First-principles data

Within G0W0+BSE, MgSiO3 (R32) (2 GPa) is found to have a refractive index at 589 nm including excitonic effects of 1.740. As measured, MgSiO3 (enstatite) at ambient pressure has a refractive index of 1.65 (approximate average index). C2CdN2S2 (P2_1/c) was studied in MACE-MPA-0+D3(BJ) (machine-learned potential) (remark: without LO-TO splitting), where its maximum zone-center phonon frequency (no LO-TO splitting) equals 2144 cm⁻¹. CaMg2Cu3 (P4/mmm) was studied in DFT (r2SCAN), where its formation enthalpy equals -0.01 eV atom⁻¹. BaHfTe3 (R-3c) was studied in r2SCAN+SOC (remark: doubtful: the gap is so narrow that the bands may be crossed or inverted), where its computed Eg equals 0.07 eV.